DFT results

r2SCAN ΔSCF on r2SCAN+rVV10 geometries run on hydroxylated monoclinic ZrO₂(001) surface (7.5 bridging OH/nm²), surface Zr atom (bonded to 6 O, and to O of the adsorbate; 1.0 Å below the adsorbate-free surface's top heavy atom) beside the adsorbed product of the step O-H* + AlMe2(OiPr) → O-AlMe(OiPr)* + CH4, surface coverage 0.93 nm⁻² (remark: its lab check passed, but had no case like this; the product may have lower forms; less sure for a transition metal in a compound) finished: core-level Zr 3d5/2 binding-energy shift (relative to the substrate's own line) = -0.08 eV, initial-state part of the Zr 3d5/2 shift (relative to the substrate's own line) = -0.24 eV, final-state (screening) part of the Zr 3d5/2 shift (relative to the substrate's own line) = 0.16 eV